DFT results

* InSbTe2 (P4/mmm): PBEsol bulk elastic modulus 52 GPa
* orthorhombic Al3Bi3InP (Pmm2): PET-OMAD-S (machine-learned potential) bulk elastic modulus 46 GPa